DFT results

| Formula | Space group | Method | Result |
|---|---|---|---|
| YCo₂In | Pmma | r2SCAN | electrons per atom (filled shells, In 5p) 2.4; band centre from the Fermi level (filled shells, In 5p) -2.74 eV |
| RbNaHgF6 | P312 | r2SCAN | effective density of valence states at 300 K 1.9e+21 per cm³; distance to the next valence band of its spin 0.00 eV; distance to the valence top of the other spin 0.82 eV |
| C15H16O2S | P-1 | r²SCAN+rVV10 | energy above hull 150 meV/atom; cohesive energy 4.91 eV/atom; density 1.41 g/cm³ |
| Ba₂LaIrO₆ | Fm3̄m | r2SCAN | states at the Fermi level per eV per atom of its element (Ba 5d) 0.070; states at the Fermi level per eV per atom of its element (La 5d) 0.13; states at the Fermi level per eV per atom of its element (La 4f) 0.044; states at the Fermi level per eV per atom of its element (Ir 5d) 1.80; states at the Fermi level per eV per atom of its element (O 2p) 0.17 |
| Ca₈Rh₂Sn | C2/m | r2SCAN | computed band gap with spin-orbit coupling 0.00 eV |
| Sr₂Pd₃Ge₄Si | P4̄m2 | r2SCAN | resistivity times mean free path along worst axis 54.8 ×10⁻¹⁶ Ω m² |
| POCl₃ | Pnma | r²SCAN+rVV10 shifted to the HSE06 gap | onset of direct absorption at 1 per μm 6.34 eV; computed onset above band gap 0.17 eV; onset of direct absorption at 10 per μm 6.53 eV; direct absorption at 589 nm 0.00 per μm; efficiency of an ideal solar cell 0.5 μm thick by direct absorption 0.0 % |
| V₂Ru | I4/mmm | r2SCAN | elastic constant (C11) 436 GPa; elastic constant (C12) 176 GPa; elastic constant (C13) 151 GPa; elastic constant (C33) 447 GPa; elastic constant (C44) 104 GPa; elastic constant (C66) 88.8 GPa |
| ScZr₂P | Cmcm | r2SCAN | quadrupole coupling size (Zr) 6.52 MHz; highest NQR line (Zr) 1.87 MHz; field gradient Vzz (P) -1.81 ×10²¹ V/m²; field gradient's asymmetry (P) 0.99 |
| TlGdCu₂F₈ | I422 | r²SCAN+U | site moments (Gd) 6.89 μB; site moments (Cu) 0.79 μB; site moments (F) 0.05 μB |
| NaNpW₂O₈ | I4̄ | r2SCAN | formation energy -2.67 eV/atom |
| AgSn3Se4 | I4/mmm | r²SCAN+rVV10 | nearest neighbours (Ag–Se) 2.88 Å; nearest neighbours (Sn–Se) 2.91 Å |
| Cs2TiSnO4 | Pmmn | r2SCAN | nearest neighbours (Ti–O) 1.79 Å; nearest neighbours (Sn–O) 2.04 Å; nearest neighbours (Cs–O) 3.11 Å |
| Rb₃Mg₂H₇ | I4/mmm | r²SCAN shifted to the HSE06 gap | refractive index at 589 nm (across c) 1.81; refractive index at 589 nm (along c) 1.80 |
| K2Ag2SnSe4 | P2/c | r²SCAN+rVV10 shifted to the HSE06 gap | refractive index at 589 nm (along b) 2.59; refractive index at 589 nm (along c) 2.77; refractive index at 589 nm (perpendicular to the bc plane) 2.92 |
| YScH2Cl4 | P-6m2 | r²SCAN+rVV10 shifted to the HSE06 gap | refractive index at long wavelengths 2.03; electronic permittivity 4.11; refractive index at 589 nm 2.09; birefringence at long wavelengths 0.150; birefringence at 589 nm 0.181; Abbe number 23 |